Crystal, System, Method, Remark, Segregation energy from a substitutional site in bulk Ir (negative if bound) (most stable site) [eV]
fcc Ir Σ5 (001) twist grain boundary containing S, solute coverage of one atom per 0.74 nm², PBEsol, the same calculation in r2SCAN missed its lab check, -1.63
Th at the coincidence interface of Ir(111) with TiN(001), "one solute atom per 1.02 nm², matched at 16:11 surface cells, rotated by 4.3°, TiN strained by 3.6% and 0.3%", PBEsol, "not checked against measurements; an idealized interface, with no sites tried inside the TiN", -1.99